Simulation summary

LiSnBr3(11-20) surface (R3c, no. 161), 7.2 Å film by DFT (r2SCAN) (remark: doubtful: it includes the strain energy of another functional's geometry) => surface energy 0.13 J/m2
MgInAl (I4mm, no. 107), neutral Al on the Mg site, 27-atom cell, from the pure elements by OFR2 (remark: doubtful: it includes the strain energy of another functional's geometry) => formation energy 0.39 eV
MgSiPAs (I212121) by PET-MAD-S 1.6 (machine-learned potential) => formation energy -0.46 eV/atom
Sc2Ni2Zn, (010) thin film, about 8 Å thick (on the ordered crystal's own axes) by hybrid DFT (HSE06) => density of states within about 0.2 eV of the Fermi level 0.607 states/eV per atom